- Cu2SiSeS2 in Cc, no. 9: r2SCAN meta-GGA ΔE_f -0.5 eV per atom
- CsSr2BiO5 in Immm: SevenNet-l3i5 (machine-learned potential) bulk elastic modulus 74 GPa